Cs2SiH6 [Fm-3m] / hybrid DFT (HSE06) / cell length a 8.537 Å / crystallographic density Dx 3.202 g/cm³ / avg. NN distance rNN 1.930 Å